DFT results

| Crystal | Space group | Theory | Result | experiment |
|---|---|---|---|---|
| MoW₅Nb₄ | #123 | r2SCAN | reflectance at 450 nm 54 %; reflectance at 550 nm 56 %; reflectance at 633 nm 59 %; reflectance at 650 nm 60 % | - |
| C8H14O10 | P21/c | r2SCAN+rVV10 | electron DOS effective mass 13 m0; conduction band effective density of states N_c at 300 K 1.2e+21 per cm³; energy separation between the two lowest conduction bands 0.00 eV; effective hole mass 17 m0; hole density-of-states effective mass 15 m0; N_V (300 K) 1.4e+21 per cm³ | - |
| IrRh₂La₃ | #12 | r2SCAN | volume-normalised absorption cross-section of a small spherical particle in water over 400–700 nm 11 μm²/μm³; volume-normalised absorption cross-section of a small spherical particle in water over 700–1350 nm 5.6 μm²/μm³ | - |
| BiCaNaCl₆ | #163 | r2SCAN+rVV10 | valence-band hole effective mass within the ab plane 8.5 m0; c-axis hole mass m_h,c 25 m0 | - |
| SnHf₂C MAX phase | - | r2SCAN | bulk modulus K 147 GPa | bulk modulus 169 GPa (MAX phase) |
| Bi₂CuPd₈ | #12 | r2SCAN | ε_2 at 3 eV excluding the intraband (Drude) term 10; ε_2 at 5 eV excluding the intraband (Drude) term 6.7 | - |
| GaTa | #63 | r2SCAN | unscreened plasma frequency 3.37 eV; rms Fermi velocity ⟨v_F²⟩^(1/2) 5.74 ×10⁵ m/s; ρ_0 × λ 27.3 ×10⁻¹⁶ Ω m²; lowest plasma frequency ω_p 3.03 eV; largest principal plasma frequency 3.59 eV; ρ_0λ along the best axis 25.3 ×10⁻¹⁶ Ω m² | - |
| Tl2TeI6 | P21/c | r2SCAN+rVV10 | E_hull 0.0 meV per atom; energy of cohesion 2.20 eV/atom; D_calc 5.98 g/cc; formation energy per atom including spin-orbit coupling -0.380 eV/atom | - |